| compound | symmetry | case | functional | result |
|---|---|---|---|---|
| Ru2Zn6Ge | C2/m | - | r2SCAN | Ge 4p PDOS per atom integrated over occupied states 3.1; centre of gravity of the occupied Ge 4p states with respect to the Fermi energy -4.84 eV |
| NaCmMo$_{2}$O$_{8}$ | I$\bar{4}$, #82 | - | r2SCAN | O 2p PDOS per atom integrated over occupied states 4.8; mean energy of the filled oxygen 2p states measured from the valence band edge -2.52 eV |
| CrI$_{6}$U | C2/m, #12 | - | r²SCAN+U+rVV10 | hull distance 43 meV atom⁻¹; theoretical density 5.38 g cm⁻³; SOC-corrected formation energy -0.854 eV per atom |
| Cu2Sc2Ge4O13 | P21/m | - | HSE06 | largest absolute integrated magnetization in any Cu atomic sphere 0.76 μB |
| Ca$_{2}$Pt$_{3}$RhSn$_{4}$ | P$\bar{4}$m2, #115 | - | r2SCAN | ħω_p (intraband, unscreened) 4.06 eV; minimum Drude plasma frequency over polarization directions 2.13 eV; energy of the lowest plasmon mode 13.10 eV; localised surface plasmon Q factor (−ε$_{1}$/ε$_{2}$) for 633 nm light 0.67; fraction of incident sunlight absorbed by an opaque specimen 38 %; visible transmittance T$_{vis}$ at a film thickness of 10 nm 36 % |
| AlGa$_{2}$Pd$_{4}$Y | R$\bar{3}$m, #166 | - | r2SCAN | absorption cross section per unit volume of a small sphere in water from 400 to 700 nm 32 μm²/μm³; absorption cross section per unit volume of a small sphere in water from 700 to 1350 nm 3.0 μm²/μm³ |
| YRh3Si2 | P6/mmm | - | r2SCAN | absorption cross section per unit volume of a small sphere in water from 400 to 700 nm 21 μm²/μm³; absorption cross section per unit volume of a small sphere in water from 700 to 1350 nm 3.8 μm²/μm³ |
| CrOF | Pmmn | - | r²SCAN+U+rVV10 | avg. Bader vol. (Cr) 7.8 Å^3; avg. Bader vol. (O) 11.4 Å^3; avg. Bader vol. (F) 13.0 Å^3 |
| IrMg$_{3}$Sn$_{3}$ | P6$_{3}$/mmc, #194 | - | r2SCAN | Ir 5d PDOS per atom integrated over occupied states 8.5; centre of gravity of the occupied Ir 5d states with respect to the Fermi energy -2.99 eV; Sn 5s PDOS per atom integrated over occupied states 1.6; centre of gravity of the occupied Sn 5s states with respect to the Fermi energy -7.22 eV; Sn 5p PDOS per atom integrated over occupied states 3.0; centre of gravity of the occupied Sn 5p states with respect to the Fermi energy -3.18 eV |
| B$_{5}$Ir$_{11}$Mg$_{6}$ | Pmm2, #25 | 193Ir Mössbauer spectrum | r2SCAN | site-averaged isomer shift δ$_{IS}$ (rel. to Ir metal) -0.16 mm/s |
| trigonal kalsilite (AlKO$_{4}$Si) | - | - | r²SCAN + SOC | hole-band spin splitting 0.00 meV; conduction-electron spin splitting 0.00 meV |
| Cl$_{6}$Fe$_{2}$K | P$\bar{1}$, #2 | - | HSE06 | calculated bandgap 1.78 eV |
| B$_{5}$Ir$_{2}$Mo$_{2}$Pt | Imm2, #44 | - | r2SCAN | wavelength of the dip in R(λ) 520 nm; R at the reflectance dip 48 % |
| In$_{2}$K$_{4}$O$_{21}$Si$_{8}$ | P2$_{1}$/c, #14 | - | r2SCAN | formation energy -2.75 eV per atom |
| K$_{2}$S$_{3}$U | C2/m, #12 | - | r²SCAN+rVV10 | formation energy -1.75 eV per atom |
| Sr4Bi3F17 | P1 | - | r²SCAN shifted to the HSE06 gap + SOC | lowest photon energy with direct absorption coefficient α$_{dir}$ ≥ 1 μm⁻¹ 5.57 eV; calculated energy difference ΔE (absorption onset minus band gap) 0.01 eV; lowest photon energy with direct absorption coefficient α$_{dir}$ ≥ 10 μm⁻¹ 5.68 eV; absorption coefficient at 589 nm from direct transitions 0.00 per μm; ideal PCE at 0.5 μm absorber thickness (direct transitions only) 0.0 % |
| C$_{6}$H$_{6}$CuIN$_{2}$O | P2$_{1}$/c, #14 | - | r²SCAN+rVV10 | formation energy -0.06 eV per atom |
| Ba$_{3}$CuZn$_{3}$ | C2/m, #12 | - | r2SCAN | density of states at the Fermi energy 0.68 per eV per atom |
| AgAuF$_{4}$ (silver tetrafluoroaurate) | C2/c, #15 | - | r²SCAN+rVV10 | Ag 4d PDOS per atom integrated over occupied states 9.9; mean energy of the filled silver 4d states measured from the valence band edge -0.90 eV; Au 5d PDOS per atom integrated over occupied states 8.7; mean energy of the filled gold 5d states measured from the valence band edge -4.01 eV; F 2p PDOS per atom integrated over occupied states 5.6; mean energy of the filled fluorine 2p states measured from the valence band edge -4.22 eV |
| AlIrPtZn | P4mm, #99 | - | r2SCAN | R at λ = 450 nm 46 %; R at λ = 550 nm 51 %; R at λ = 633 nm 56 %; R at λ = 650 nm 56 % |
| CrFeMn$_{2}$ | P4/mmm, #123 | - | r2SCAN | first-neighbor distance r(Cr–Mn) 2.53 Å; first-neighbor distance r(Mn–Fe) 2.53 Å |
| La$_{6}$Se$_{5}$Zn | C2/m, #12 | - | r²SCAN+rVV10 | spectral width of the hyperbolic regime 0.00 eV; mean imaginary part of the interband dielectric function from 800 to 2500 nm 26 |
| CaGeO$_{3}$ (calcium metagermanate) | C2/c, #15 | - | r2SCAN | hole effective mass at 31 degrees from the crystallographic a direction 1.5 mₑ; hole effective mass along the b axis 5.5 mₑ; valence-band hole effective mass at an angle of 31° to the reciprocal axis c* 11 mₑ |
| Sr2Pd5As2 | P4/mmm | - | r2SCAN | Sr 4d partial density of states at the Fermi level per eV per Sr atom 0.22; Pd 4d partial density of states at the Fermi level per eV per Pd atom 0.27; As 4s partial density of states at the Fermi level per eV per As atom 0.064; As 4p partial density of states at the Fermi level per eV per As atom 0.49 |